r2SCAN predicts that ordered Hg0.2Zn0.8S0.2Te0.8 (#160) (-0.5% uniaxial strain along [1-100]) has a lattice constant a of 4.273 Å, a lattice constant c of 52.81 Å, a density of 5.972 g/cm³, a mean distance to the nearest neighbour of 2.574 Å, a shortest distance from Te to its first shell of neighbours of 2.630 Å and a longest distance from Te to its first shell of neighbours of 2.779 Å.